Cs2NaYI6 (#225)
functional: r2SCAN+rVV10
mean electron mass: 1.40 electron masses

CsPb2NpCl8 (#2)
functional: r2SCAN+rVV10
energy above hull: 107 meV/atom
cohesive energy: 3.74 eV/atom
density: 4.60 g/cm³
formation energy with spin-orbit coupling: -1.808 eV/atom

Sr3ZnSn2 (#62)
functional: r2SCAN
states at the Fermi level: 0.37 per eV per atom

CrIr8 (I4/mmm)
functional: r2SCAN
states at Fermi level with spin-orbit coupling: 0.81 per eV per atom
cohesive energy with spin-orbit coupling: 6.16 eV/atom

La4Cu6MnS10 (#2)
functional: HSE06
calculated least direct gap: 2.64 eV

TiFe4Si2 (#136)
functional: r2SCAN
plasma frequency: 3.04 eV
rms Fermi velocity: 2.74 ×10⁵ m/s
resistivity times mean free path: 16.7 ×10⁻¹⁶ Ω m²
lowest plasma frequency: 2.34 eV
highest plasma frequency: 4.09 eV
resistivity times mean free path along best axis: 9.59 ×10⁻¹⁶ Ω m²

Rb4NaF6 (#167)
functional: r2SCAN
states at the Fermi level: 1.03 per eV per atom

Ba3Pt2Ag3 (Cmcm)
functional: r2SCAN
electrons per atom (filled shells, Ba 5p): 6.0
band centre from the Fermi level (filled shells, Ba 5p): -13.82 eV
electrons per atom (filled shells, Pt 5d): 9.5
band centre from the Fermi level (filled shells, Pt 5d): -2.26 eV
electrons per atom (filled shells, Ag 4d): 9.9
band centre from the Fermi level (filled shells, Ag 4d): -4.82 eV

LaYO3 (lanthanum yttriate) (#11)
functional: r2SCAN
electron density of states mass: 0.66 m_e
effective density of conduction states at 300 K: 1.3e+19 per cm³
distance to the next conduction band: 1.73 eV
hole mass: 2.6 m_e
hole density of states mass: 7.1 m_e
effective density of valence states at 300 K: 4.7e+20 per cm³

Zr6PdZn (I4/mmm)
functional: r2SCAN
unscreened plasma energy of free electrons: 2.89 eV
least unscreened plasma energy over polarisations: 2.65 eV
lowest plasmon: 16.03 eV
plasmonic quality −ε1/ε2 at 633 nm: 0.41
sunlight absorbed by an opaque piece: 35 %
daylight through a 10 nm film: 22 %

K2TlHgBr5 (Cmc21)
functional: r2SCAN+rVV10
electrons per atom (filled shells, K 3p): 6.0
band centre from the valence band top (filled shells, K 3p): -12.68 eV
electrons per atom (filled shells, Tl 6s): 1.9
band centre from the valence band top (filled shells, Tl 6s): -3.70 eV
electrons per atom (filled shells, Tl 6p): 0.9
electrons per atom (filled shells, Hg 5d): 10

NiRhPtSn (F-43m)
functional: r2SCAN
net moment: 0.1 μB per atom

Ag2CrO5 (#15)
functional: r2SCAN
largest spin moment within a sphere: 0.34 μB
mean spin splitting in the top 1 eV of filled states: 0.049 eV
mean spin splitting in the bottom 1 eV of empty states: 0.041 eV
best other order less best altermagnet: 6.6 meV per magnetic atom

Sr2FeAs2O6 (#12)
functional: r2SCAN+U
nearest neighbours (As–O): 1.72 Å
nearest neighbours (Fe–O): 2.04 Å
nearest neighbours (Sr–O): 2.41 Å

LiCa2ScSe4 (#10)
functional: r2SCAN
electron mass (along b): 0.34 m_e
electron mass (along [101]): 0.43 m_e
electron mass (along [10−1]): 6.5 m_e

NbPt3Zn2 (#123)
functional: r2SCAN
shear modulus: 85.6 GPa
Young's modulus: 226 GPa
Poisson ratio: 0.32
density: 15.1 g/cm³
hydrostatic bulk modulus: 209 GPa
universal anisotropy index: 0.66